We ran optB86b-vdW on r2SCAN geometries on dissolved Co in HfC (Fm-3m) (rich limits set by the pure elements or spontaneous vacancies, ignoring other compounds) (remark: the same calculation in r2SCAN missed its lab check; this route is in doubt) and found that its activation energy for Hf-vacancy-mediated diffusion at equilibrium under Hf-rich conditions, referenced to the most stable site is 12.29 eV, its equilibrium Ea for C-vacancy-assisted diffusion from the ground-state site, Hf-rich is 2.17 eV, its equilibrium Ea for Hf-vacancy-assisted diffusion from the ground-state site, C-rich is 9.47 eV and its activation energy for C-vacancy-mediated diffusion at equilibrium under C-rich conditions, referenced to the most stable site is 5.02 eV.